First-principles data

The reaction MoO2Cl2 → MoO2Cl* + Cl* at a full inhibitor layer of 3-hexyne (bound by hexyne → C6H9* + ½ H2; 3.2 per nm²), less one molecule per cell, on Ru (0001), bare (slab cell with a surface area of 1.57 nm²) was studied in rev-vdW-DF2//r²SCAN+rVV10 (remark: not checked against measurements), where its energy change of reaction from isolated reactants to adsorbed products equals -2.24 eV.
MoOF₄(a) + Si(CH₃)₃(a) → MoOF₃(a) + SiF(CH₃)₃(a) on a Mo(110) surface was studied in r²SCAN+rVV10//rev-vdW-DF2 (remark: this method puts whole depositions too far uphill), where its reaction energy relative to isolated adsorbed species, without coadsorbate interactions equals 0.12 eV.